{"compound": "monoclinic Sr₃In₂Sn₄ intermetallic", "space_group": "C2/m, No. 12", "method": "r²SCAN", "450 nm reflectance [%]": 58, "550 nm reflectance [%]": 53, "633 nm reflectance [%]": 52, "650 nm reflectance [%]": 52}
{"compound": "orthorhombic calcium palladium arsenide Ca₂Pd₈As", "space_group": "Amm2, No. 38", "method": "r²SCAN", "450 nm reflectance [%]": 55, "550 nm reflectance [%]": 61, "633 nm reflectance [%]": 61, "650 nm reflectance [%]": 61}
{"compound": "Sc2Pd9Ag", "space_group": "P4/mmm", "method": "r²SCAN", "450 nm reflectance [%]": 64, "550 nm reflectance [%]": 57, "633 nm reflectance [%]": 48, "650 nm reflectance [%]": 47}
{"compound": "orthorhombic rhodium uranium sulfide RhUS₃", "space_group": "Pnma, No. 62", "method": "r²SCAN", "450 nm reflectance [%]": 36, "550 nm reflectance [%]": 37, "633 nm reflectance [%]": 39, "650 nm reflectance [%]": 40}
{"compound": "hexagonal YZrRh intermetallic", "space_group": "P-62m, No. 189", "method": "r²SCAN", "450 nm reflectance [%]": 47, "550 nm reflectance [%]": 41, "633 nm reflectance [%]": 47, "650 nm reflectance [%]": 48}
{"compound": "tetragonal Ba₄Mg₃Al intermetallic", "space_group": "P4/mmm, No. 123", "method": "r²SCAN", "450 nm reflectance [%]": 55, "550 nm reflectance [%]": 57, "633 nm reflectance [%]": 51, "650 nm reflectance [%]": 50}
{"compound": "tetragonal scandium magnesium rhodium boride Sc₂MgRh₅B₂", "space_group": "P4/mbm, No. 127", "method": "r²SCAN", "450 nm reflectance [%]": 45, "550 nm reflectance [%]": 51, "633 nm reflectance [%]": 51, "650 nm reflectance [%]": 50}
{"compound": "tetragonal BaPd₄Bi₂ intermetallic", "space_group": "I4/mcm, No. 140", "method": "r²SCAN", "450 nm reflectance [%]": 44, "550 nm reflectance [%]": 41, "633 nm reflectance [%]": 45, "650 nm reflectance [%]": 47}
{"compound": "orthorhombic magnesium nickel silicide Mg₅Ni₆Si", "space_group": "Immm, No. 71", "method": "r²SCAN", "450 nm reflectance [%]": 46, "550 nm reflectance [%]": 48, "633 nm reflectance [%]": 55, "650 nm reflectance [%]": 56}
{"compound": "K2CaInSb2", "space_group": "Ibam", "method": "r2SCAN+rVV10", "450 nm reflectance [%]": 36, "550 nm reflectance [%]": 31, "633 nm reflectance [%]": 34, "650 nm reflectance [%]": 33}
{"compound": "orthorhombic calcium nickel phosphide Ca₃Ni₂P₃", "space_group": "Cmcm, No. 63", "method": "r²SCAN", "450 nm reflectance [%]": 41, "550 nm reflectance [%]": 38, "633 nm reflectance [%]": 41, "650 nm reflectance [%]": 41}
{"compound": "cubic ScZrCo₂ intermetallic", "space_group": "Fm-3m, No. 225", "method": "r²SCAN", "450 nm reflectance [%]": 53, "550 nm reflectance [%]": 47, "633 nm reflectance [%]": 45, "650 nm reflectance [%]": 45}
{"compound": "rhombohedral Y₃Ir₇Ga₂ intermetallic", "space_group": "R-3m, No. 166", "method": "r²SCAN", "450 nm reflectance [%]": 60, "550 nm reflectance [%]": 62, "633 nm reflectance [%]": 64, "650 nm reflectance [%]": 64}
{"compound": "hexagonal Pt₂Au₇ intermetallic", "space_group": "P-62m, No. 189", "method": "r²SCAN", "450 nm reflectance [%]": 53, "550 nm reflectance [%]": 59, "633 nm reflectance [%]": 62, "650 nm reflectance [%]": 62}
{"compound": "orthorhombic Sr₂NiSn₃ intermetallic", "space_group": "Fmmm, No. 69", "method": "r²SCAN", "450 nm reflectance [%]": 43, "550 nm reflectance [%]": 43, "633 nm reflectance [%]": 43, "650 nm reflectance [%]": 43}
{"compound": "rhombohedral LaMgAu₄In₂ intermetallic", "space_group": "R-3m, No. 166", "method": "r²SCAN", "450 nm reflectance [%]": 60, "550 nm reflectance [%]": 63, "633 nm reflectance [%]": 66, "650 nm reflectance [%]": 67}
{"compound": "orthorhombic yttrium aluminum selenide Y₄AlSe₃", "space_group": "Cmmm, No. 65", "method": "r2SCAN+rVV10", "450 nm reflectance [%]": 34, "550 nm reflectance [%]": 37, "633 nm reflectance [%]": 42, "650 nm reflectance [%]": 43}
{"compound": "orthorhombic Ca₂In₆Ga intermetallic", "space_group": "Cmmm, No. 65", "method": "r²SCAN", "450 nm reflectance [%]": 74, "550 nm reflectance [%]": 72, "633 nm reflectance [%]": 74, "650 nm reflectance [%]": 75}
{"compound": "tetragonal Sc₅CSe₄", "space_group": "I4/mmm, No. 139", "method": "r²SCAN", "450 nm reflectance [%]": 23, "550 nm reflectance [%]": 24, "633 nm reflectance [%]": 20, "650 nm reflectance [%]": 19}
{"compound": "rhombohedral CaSc₂Au₄Al intermetallic", "space_group": "R-3m, No. 166", "method": "r²SCAN", "450 nm reflectance [%]": 48, "550 nm reflectance [%]": 59, "633 nm reflectance [%]": 62, "650 nm reflectance [%]": 62}
{"compound": "hexagonal Ti₂CoAl₃ intermetallic", "space_group": "P6₃/mmc, No. 194", "method": "r²SCAN", "450 nm reflectance [%]": 53, "550 nm reflectance [%]": 56, "633 nm reflectance [%]": 56, "650 nm reflectance [%]": 57}
{"compound": "beta-Mn-type Re₂Mo₃C", "method": "r²SCAN", "450 nm reflectance [%]": 56, "550 nm reflectance [%]": 62, "633 nm reflectance [%]": 62, "650 nm reflectance [%]": 63}
{"compound": "tetragonal scandium ruthenium silicide ScRu₂Si₂", "space_group": "I4/mmm, No. 139", "method": "r²SCAN", "450 nm reflectance [%]": 40, "550 nm reflectance [%]": 48, "633 nm reflectance [%]": 47, "650 nm reflectance [%]": 47}
{"compound": "rhombohedral Zr₂FeCo₃ intermetallic", "space_group": "R-3m, No. 166", "method": "r²SCAN", "450 nm reflectance [%]": 57, "550 nm reflectance [%]": 60, "633 nm reflectance [%]": 58, "650 nm reflectance [%]": 59}
{"compound": "orthorhombic W₃Mo₁₃ intermetallic", "space_group": "Amm2, No. 38", "method": "r²SCAN", "450 nm reflectance [%]": 60, "550 nm reflectance [%]": 59, "633 nm reflectance [%]": 59, "650 nm reflectance [%]": 59}
{"compound": "tetragonal LaCu₄Al₂ intermetallic", "space_group": "I4/mmm, No. 139", "method": "r²SCAN", "450 nm reflectance [%]": 60, "550 nm reflectance [%]": 57, "633 nm reflectance [%]": 56, "650 nm reflectance [%]": 56}
{"compound": "trigonal silver manganese chloride AgMn₂Cl₆", "space_group": "P-31m, No. 162", "method": "r2SCAN+U", "450 nm reflectance [%]": 7, "550 nm reflectance [%]": 7, "633 nm reflectance [%]": 6, "650 nm reflectance [%]": 5}
{"compound": "K2AgCl3F", "space_group": "Immm", "method": "r2SCAN+rVV10", "450 nm reflectance [%]": 4, "550 nm reflectance [%]": 9, "633 nm reflectance [%]": 20, "650 nm reflectance [%]": 24}
{"compound": "tetragonal MgZr₄ intermetallic", "space_group": "I4/m, No. 87", "method": "r²SCAN", "450 nm reflectance [%]": 54, "550 nm reflectance [%]": 58, "633 nm reflectance [%]": 61, "650 nm reflectance [%]": 62}
{"compound": "TaVCo2", "space_group": "P4/mmm", "method": "r²SCAN", "450 nm reflectance [%]": 55, "550 nm reflectance [%]": 51, "633 nm reflectance [%]": 50, "650 nm reflectance [%]": 50}
{"compound": "tetragonal lithium strontium platinum germanide LiSr₂Pt₄Ge₃", "space_group": "P-4m2, No. 115", "method": "r²SCAN", "450 nm reflectance [%]": 40, "550 nm reflectance [%]": 48, "633 nm reflectance [%]": 54, "650 nm reflectance [%]": 55}
{"compound": "monoclinic Ni₂NbTeSe₂", "space_group": "P2₁/m, No. 11", "method": "r2SCAN+rVV10", "450 nm reflectance [%]": 44, "550 nm reflectance [%]": 42, "633 nm reflectance [%]": 41, "650 nm reflectance [%]": 40}